First-principles data

the reaction Ru(PF3)4* → Ru(PF3)3* + PF3* on Al-terminated RuAl(100)
functional: rev-vdW-DF2
TS Ru···P distance (bond cleavage): 2.88 Å
magnitude of the TS imaginary frequency with the slab atoms held fixed: 156 1/cm
net atomic Bader charges summed over the adsorbate in the transition state: -2.19 e
change in forward activation energy on including zero-point energy: -0.03 eV

the reaction Ru(PF3)4* → Ru(PF3)3* + PF3* on Ru/Si-terminated CsCl-type RuSi(110)
functional: rev-vdW-DF2
remark: the saddle has no imaginary mode on a rigid slab
TS Ru···P distance (bond cleavage): 2.57 Å
net atomic Bader charges summed over the adsorbate in the transition state: -0.54 e
change in forward activation energy on including zero-point energy: 0.00 eV